First-principles data

## calcium ferrite-type SrIn<sub>2</sub>O<sub>4</sub> (1 0 1), terminated by O (out of InO), with O, In (out of InO) and Sr beneath
r2SCAN results
E<sub>surf</sub>: 1.38 J/m^2

## La2Ir3PtAl4 in P-4m2, (112) surface, ending in IrAl over La2IrPtAl2
r2SCAN results
E<sub>surf</sub>: 1.40 J/m^2

## celestine (SrSO<sub>4</sub>) in No. 62, (1 0 0) facet, O-terminated, with Sr beneath
r2SCAN results
E<sub>surf</sub>: 0.70 J/m^2

## Sr<sub>2</sub>CrNbO<sub>6</sub> (1 1 0) in No. 225, terminated by a half layer of O, with Sr<sub>2</sub>CrNbO<sub>2</sub> beneath
r2SCAN+U results
E<sub>surf</sub>: 1.56 J/m^2

## SrCo<sub>3</sub>(P<sub>2</sub>O<sub>7</sub>)<sub>2</sub> (1 0 0) in No. 14, terminated by O (out of PO), with a half layer of Sr, P (out of PO) and O beneath
r2SCAN+U results
E<sub>surf</sub>: 0.79 J/m^2

## Hg<sub>2</sub>P<sub>3</sub>Cl (1 1 0) in No. 15, P-terminated, with Hg beneath
r2SCAN results
E<sub>surf</sub>: 0.52 J/m^2

## SrAg2Sn2 in I4/mmm, (001) surface, ending in half a plane of Sr over Sn
r2SCAN results
E<sub>surf</sub>: 0.90 J/m^2

## Ba<sub>4</sub>Sr<sub>8</sub>Ca (10-11) in No. 166, Sr-terminated, with Ba, Sr, Sr, Ba, Sr and Ca beneath
r2SCAN results
E<sub>surf</sub>: 0.45 J/m^2